Ca-doped m-ZrO2 (P21/c), 6.25 cat% Ca, with 3.12% compensating O vacancies, +2% biaxial strain relative to the polar phase's (001) plane, lowest-energy orientation for this phase, one Zr30Ca2O62 SQS cell; r²SCAN+rVV10; mean Bader charge on Ca atoms: 1.57 e; mean Bader charge on Zr atoms: 2.68 e; mean Bader charge on O atoms: -1.35 e